DFT results

[SevenNet-l3i5 (machine-learned potential)] Ti₆IrNi (Pm3̄) (remark: without LO-TO splitting): top zone-centre optical mode = 294 cm^-1
[DFT-LDA] MnFe (Pm3̄m): density of states N(E) averaged over approximately E_F ± 0.2 eV = 1.276 states/eV per atom, mean carrier speed at the Fermi energy = 2.893 10⁵ m/s, spin polarization around the Fermi energy = 52.64 %, maximum atom-resolved spin moment = 1.565 μ_B
[rVV10] CO2 (Pbcn), at 2 GPa: calculated minimum direct band gap = 6.359 eV
[HSE06+D3] SiNH₆F (R3m): calculated bandgap = 6.6 eV
[HSE12] ε-Bi2O3 (Pccn): calculated bandgap = 3.6 eV [experiment: Bi2O3 (P21/c): band gap = 2.8 eV (approximate)]
[DFT (PBEsol)] Ba₂IrO₆ (Fm3̄m): density of states N(E) averaged over approximately E_F ± 0.2 eV = 0.584 states/eV per atom
[GW (G0W0 from HSE06)] BiSbSe₃ (C2/m): calculated bandgap = 1.1 eV
[AM05] fcc Fe (Fm-3m), -0.5% uniaxial strain along [110]: density of states N(E) averaged over approximately E_F ± 0.2 eV = 1.205 states/eV per atom, mean carrier speed at the Fermi energy = 3.166 10⁵ m/s, spin polarization around the Fermi energy = -4.70 %, maximum atom-resolved spin moment = 2.335 μ_B, ΔE vs. the undeformed cell = -26.73 meV per atom, applied uniaxial stress (σ > 0 for tension) = 12.02 GPa [experiment: unstrained Fe (γ, Fm-3m): ordered moment = 0.7 μB (for Fe, neutron diffraction)]